rev-vdW-DF2 predicts that ZnF/Ru(0001) has a net Bader charge of the adsorbate of -0.02 e, an adsorbate-induced work function change, one adsorbate per 1.02 nm² of 0.98 eV and a highest harmonic wavenumber of the adsorbate of 618 cm-1.
rev-vdW-DF2 predicts that MoF₂/Mo(321) (remark: some starts fell apart, so it may be short-lived) has a net Bader charge of the adsorbate of -0.78 e, an adsorbate-induced work function change, one adsorbate per 1.11 nm² of 0.12 eV and a highest harmonic wavenumber of the adsorbate of 467 cm-1.
rev-vdW-DF2 predicts that C2H4 adsorbed on Ir(111) precovered with 3.9 CO per nm² (1.03 nm² cell) has a net Bader charge of the adsorbate of -0.10 e, a work function shift upon adsorption of -0.26 eV and a highest harmonic wavenumber of the adsorbate of 3036 cm-1.
rev-vdW-DF2 gives CO adsorbed on Rh(111) precovered with 9.9 O per nm² (1.01 nm² cell) (remark: the layer rearranges into a higher form than its reference, and a lower one may exist; the search may have missed a lower arrangement of the layer) a net Bader charge of the adsorbate of -0.02 e, a work function shift upon adsorption of -0.05 eV and a highest harmonic wavenumber of the adsorbate of 2035 cm-1.
r2SCAN+rVV10 gives W(CO)₆ precursor or reactant on a dried a-SiO₂ film surface with strained, exposed Si and 1.4 free OH/nm² (coverage 0.69 × 10¹⁴ cm⁻², molecular state) (remark: one small patch, and a learned potential made the glass; the surface is metastable, as it has a lower form) a net Bader charge of the adsorbate of -0.01 e and a shift in the local vacuum level above the surface upon adsorption of 0.07 eV.